DFT results

| Formula | Space group | System | Theory | Remark | Result |
|---|---|---|---|---|---|
| cubic Mo | Im-3m | pure shear stress on the (123) plane in the [-1-11] direction | DFT (r2SCAN) | - | minimum eigenvalue of the acoustic tensor at 17.5% shear strain 5.6 GPa |
| hydroxyl-covered monoclinic HfO2(-111) with OH densities of 2.3 nm⁻² (terminal) and 2.3 nm⁻² (bridging) | - | C atom (bonded to 3 H and C) of intact adsorbed EtOH, surface coverage 0.76 nm⁻² | PBEsol ΔSCF on r2SCAN+rVV10 geometries | not checked against measurements | core-level C 1s binding-energy shift (relative to C bonded to 3 H and C in gaseous EtOH) -0.44 eV |
| MoBr4⁺ + O + 2e⁻ channel in electron ionization of gaseous MoOBr4 | - | - | CCSD(T)//ωB97X-D3(BJ) | not checked against measurements; some of this molecule's thresholds have a large triples correction | E_th (thermochemical, 0 K) 13.11 eV |
| 3-layer stack of GaSe in AbbA CaaC AbbA stacking | - | stacking order: bottom → top, anions: uppercase | DFT (LDA) | not checked against measurements | calculated E_g 1.33 eV |
| a-InGaZnO (In:Ga:Zn = 2:2:1) | - | In atom (bonded to 6 O at 2.07 to 2.44 Å), quenched structure 2, no defects | HSE06 on r2SCAN geometries | such values missed their lab check, which had only other elements; a learned potential made the glass | ¹¹⁵In quadrupolar coupling constant C_Q 237 MHz |
| interstitial S atom inside a free-standing 2H-MoS2 monolayer at +4% biaxial strain | - | - | hybrid DFT (HSE06) | - | preferred charge state when the Fermi level lies at the middle of the band gap 0.00 e; most positive stable charge state 1 e; most negative thermodynamically stable charge 0.00 e |
| a-InGaZnO (In:Ga:Zn = 2:1:3) | - | O atom (bonded to 2 In, 1 Ga and 1 Zn; 3.10 Å from the defect) at an O vacancy holding one H (charge +1; as H on metal; the missing O was bonded to 2 In, 1 Ga and 1 Zn; nearest metals In at 2.1 Å, In at 2.3 Å, Ga at 2.3 Å, Zn at 3.0 Å and Zn at 3.4 Å) | DFT (r2SCAN) | such values missed their lab check; a learned potential made the glass | ¹⁷O quadrupole coupling constant (C_Q) -1.63 MHz; quadrupolar asymmetry 0.89 |
| one Pd atom on free-standing pristine monolayer 1T-PtS2 | - | - | RPBE on r2SCAN+rVV10 geometries | the same calculation in r2SCAN+rVV10 missed its lab check | E_b at the lowest-energy site, relative to the free atom (positive = bound) 1.70 eV; relative energy of the permeation transition state (reference: isolated atom) 2.01 eV |
| B + Mg system (two neutral atoms in free space) | - | head-on impact, CM-frame energies, lowest electronic state obtained | scalar-relativistic LDA | not checked against measurements | distance of closest approach at 1 eV 1.670 Å; distance of closest approach at 3 eV 1.504 Å; distance of closest approach at 10 eV 1.233 Å; distance of closest approach at 30 eV 0.906 Å; distance of closest approach at 100 eV 0.622 Å; distance of closest approach at 300 eV 0.4279 Å |
| bond scission of adsorbed SiCl2(CH3)2 that gives SiCl(CH3)2* and Cl* on iridium (111) | - | - | RPBE//rev-vdW-DF2 | - | TS energy vs. gas-phase reactant 1.31 eV |
| bond scission of adsorbed CH3NH that gives CH3N* and H* on rhodium (111) | - | - | RPBE//rev-vdW-DF2 | not checked against measurements | energy change of the surface reaction, each species adsorbed on its own -0.46 eV |
| AlN | - | Ta substitutional on Al | DFT (r2SCAN) | the spin is unsure | local magnetic moment on the Ta atom in charge state -1, within its PAW sphere 1.41 μB |
| cubic Si | Fd-3m | pure shear stress on the (110) plane in the [001] direction | DFT (r2SCAN) | - | lowest phonon frequency on a small supercell's q-grid at shear strain γ = 28% (zone-center acoustic modes omitted, negative for an unstable mode) 3.26 THz |
| amorphous In-Ga-Zn oxide (In:Ga:Zn = 4:2:3) | - | H atom (of a hydroxyl; nearest O at 0.981 and 2.02 Å; its O has Ga at 1.90 Å (which has 5 O), Zn at 1.96 Å (4 O)) at interstitial H (charge -1; as a hydroxyl; nearest metals Zn at 2.4 Å, Ga at 2.5 Å, Zn at 3.0 Å, In at 3.2 Å and Ga at 3.3 Å) | DFT (r2SCAN) | such values missed their lab check, which had only other elements; a learned potential made the glass; it may ionize in a larger cell; metals trap two of the electrons, and in HSE06 such forms are almost never as stable as charge +1; includes a lasting rearrangement of the glass | ²H quadrupolar coupling constant (C_Q) 0.249 MHz; quadrupolar asymmetry 0.08 |
| reaction AlCl(NH2)2(g) → AlCl(NH2)(g) + NH2(g) | - | - | r2SCAN-D4//ωB97X-D3(BJ) | not checked against measurements | bond strength (BDE, 0 K) 4.31 eV |
| gas-phase dissociative ionization e⁻ + nPr → CH3CH2CH⁺ (rearranged) + H + 2 e⁻ | - | parent molecule: propyl radical | CCSD(T)//ωB97X-D3(BJ) | not checked against measurements | E_th (thermochemical, 0 K) 11.06 eV |
| the transition state of the gas-phase reaction MoO2Br2 + SiH3NHSiH3 → MoO2(N(SiH3)2)Br + HBr | - | singlet path; second reactant: a molecular model of an imide bridge; surface modeled: silicon nitride | ωB97X-D3(BJ) | - | breaking Mo–Br bond length 3.12 Å; MBO of the breaking Mo–Br bond 0.35; breaking H–N bond length 1.45 Å; MBO of the breaking H–N bond 0.20; d(Mo–N) of the forming bond 2.02 Å; Mayer's bond order for the nascent molybdenum-nitrogen bond 0.73 |
| bixbyite In2O3 | - | La in an interstitial position, at the energy minimum of the migration path | hybrid DFT (HSE06) | not checked against measurements | trace of the relaxation volume tensor for q = +3, E_F at the VBM 21.8 Å^3; Ω_rel for q = +3 with E_F at the conduction-band minimum 39.6 Å^3 |
| amorphous SiO2 with 4.1 OH per nm² | - | WCl5 adsorbed on a full inhibitor layer of (dimethylamino)trimethylsilane (bound by SiMe3(NMe2) + H* → SiC3H9* + C2H7N; 2.8 per nm²), less one molecule per cell,, 1.45 nm² cell | r2SCAN+rVV10 | not checked against measurements; one patch of a glass that a learned potential made; the slab has a lower form | energy change on adsorption of the intact molecule (negative if bound) -0.86 eV |
| gas-phase dissociation WCl5(NCMe)⁺ → WCl5⁺ + MeCN | - | NCMe: acetonitrile | ωB97M-V//ωB97X-D3(BJ) | not checked against measurements; far from the other functionals | dissociation energy (T = 0 K) 1.61 eV |
| CH3NH2 adsorbed on Si-terminated ZrSi2(021) (axes c < a < b) | - | - | detailed balance with unit sticking on optB88-vdW//rev-vdW-DF2 | the same calculation in rev-vdW-DF2 missed its lab check on binding energies | log10(k_des/s⁻¹) at 200 °C 6.0; log10(k_des/s⁻¹) at 300 °C 7.8; log10(k_des/s⁻¹) at 400 °C 9.1 |
| hexagonal Ru | P6_3/mmc | interstitial Cl (Cl_{i}) diffusion | PBEsol on rescaled r2SCAN geometries | not checked against measurements; the small cell strains the interstitial, raising its energy; the small cell strains the saddle, raising its energy | activation barrier for 3D migration neglecting zero-point vibrational energy 0.93 eV; activation energy for three-dimensional migration including r2SCAN zero-point energy 0.92 eV |
| Ca adatom on a free-standing 1H-MoS2 monolayer with two neighbouring V_S2 column vacancies, top and bottom S missing in each | - | as-landed position, N_sheet = 77 with PBC | HSE06+rVV10 on r2SCAN+rVV10 geometries | - | E_HOMO − E_vac (atom side) -5.21 eV; E_LUMO vs. vacuum level on the side with the atom -4.13 eV |
| β-Ga2O3 | C2/m | As on O's site, threefold (two tetrahedral Ga neighbors) O site, charge +1, no free-carrier scattering, 1e20 defects/cm³, averaged over directions | HSE06 (partly with r2SCAN force constants) + T-matrix and Boltzmann transport | the same calculation in r2SCAN missed its lab check on dopants that give free carriers; the defect's scattering is probably a little low; probably a little high, from the phonon mesh | reduction in lattice thermal conductivity at 300 K 23 %; thermal resistivity increment ΔW (300 K) 18 m K/kW |
| zinc-blende BP | - | Si substitutional on B, q = +1, n_def = 1 × 10²⁰ cm⁻³, no scattering by free carriers | r2SCAN + T-matrix and Boltzmann transport | this method missed its lab check on dopants that give free carriers | average phonon-defect scattering rate at 1.5 THz 0.020 ns⁻¹; average phonon-defect scattering rate at 2 THz 0.064 ns⁻¹; average phonon-defect scattering rate at 3 THz 0.37 ns⁻¹; average phonon-defect scattering rate at 4 THz 1.5 ns⁻¹; average phonon-defect scattering rate at 6 THz 33 ns⁻¹; average phonon-defect scattering rate at 8 THz 100 ns⁻¹ |
| CF4 on clean NiAl(110) | - | coverage 1.08 × 10¹⁴ cm⁻², molecular state | r2SCAN+rVV10 | - | minimum nonbonded F(ads)···Al(surf) distance 3.49 Å; largest-magnitude change in C-F bond length on adsorption (signed) 0.002 Å |
| reaction CH3C(N)NC(CH2)CH2O* + O* → CH3C(N)NC(CH2)CHO* + OH* on the Cu(111) surface | - | - | RPBE//rev-vdW-DF2 | - | activation energy relative to the separately adsorbed reactants 1.15 eV |
| gaseous AuI | - | name: gold monoiodide | r2SCAN-D4//ωB97X-D3(BJ) | not checked against measurements; includes a large, rough spin-orbit shift | vertical ionization energy 9.04 eV; ionization energy (adiabatic) 9.04 eV |
| gas-phase reaction La(iPrCp)3 + H2O → La(iPrCp)2(OH) + iPrCpH | - | - | transition-state theory on PBE0-D3(BJ) | not checked against measurements; the saddle lies below the separated products; the barrier from the reactants' complex may be much higher | base-10 logarithm of the per-molecule reaction rate in s⁻¹ at 200 °C and p(co-reactant) = 100 Pa -0.8; base-10 logarithm of the per-molecule reaction rate in s⁻¹ at 300 °C and p(co-reactant) = 100 Pa -0.2; base-10 logarithm of the per-molecule reaction rate in s⁻¹ at 400 °C and p(co-reactant) = 100 Pa 0.2 |
| amorphous hydrogenated silicon carbide (a-SiC:H) containing 42 at.% hydrogen (Si40C44H60 model) | - | one HCl molecule, lowest-energy solute site in one amorphous cell, centred 2.44 Å from the nearest atom of the solute-free host, minimum solute–host separation r(H–H) = 1.39 Å | r2SCAN on r2SCAN+rVV10 geometries | not checked against measurements; the glass is a bond-switching model; for the intact gas, which may also react with the glass | E_sol (vs. free gas, < 0 if bound) -0.03 eV |
| F + Pb system (two neutral atoms in free space) | - | head-on impact, CM-frame energies, lowest electronic state obtained | scalar-relativistic MP2 | not checked against measurements | distance of closest approach at 300 eV 0.745 Å; distance of closest approach at 1000 eV 0.524 Å; distance of closest approach at 3000 eV 0.3552 Å |
| GaN | - | Ga antisite on the N site, charge -1, spin 1/2, about Cs symmetry, nucleus: Ga with 3 N at 1.97 to 1.98 Å and 1 Ga at 2.20 Å, 2.2 Å from the atom with the most spin | PBEsol on HSE06 geometries | the isotropic part lacks core polarization | gallium-69 contact hyperfine constant -20.0 MHz; ⁶⁹Ga anisotropic hyperfine parameter b (A∥ = a + 2b) 4.84 MHz |